MgAl$_{2}$B$_{6}$ (P6/mmm, no. 191) / DFT (PBEsol) / volume 8.7 Å³ per atom
BaAlGaO$_{4}$ (P1, no. 1) / vdW-DF3-opt2 / calculated band gap 3.64 eV
Ni$_{2}$AuIn (P4/mmm, no. 123) / DFT (r2SCAN) / density of states within about 0.2 eV of the Fermi level 0.309 states/eV per atom / shear modulus (Hill average) 64.46 GPa / Young's modulus (Hill average) 171.0 GPa / elastic constant C11 241.8 GPa / elastic constant C12 115.6 GPa / elastic constant C13 141.2 GPa
Sc$_{3}$ZrCu$_{2}$ (P4/mmm, no. 123), +1.2% equibiaxial strain in (001) / DFT (r2SCAN) / density of states within about 0.2 eV of the Fermi level 0.835 states/eV per atom / energy relative to the unstrained cell 2.611 meV/atom / mean in-plane stress, positive in tension 1.717 GPa
Dy$_{2}$AsO$_{2}$ (I4/mmm, no. 139) / DFT (PBEsol) / density 8.364 g/cm³ / mean distance to the nearest neighbour 2.408 Å / lattice constant a 3.736 Å / lattice constant c 12.29 Å / mean distance from the Dy site to its 4 nearest neighbours 2.193 Å
inverse spinel zinc orthostannate (Imma, no. 74) / DFT (PBEsol) / volume 11.6 Å³ per atom
W3VC4 (Amm2) / DFT (r2SCAN) / volume 10.1 Å³ per atom
Sc3Si2 (P4/mbm) / hybrid DFT (HSE06) / formation energy -0.81 eV per atom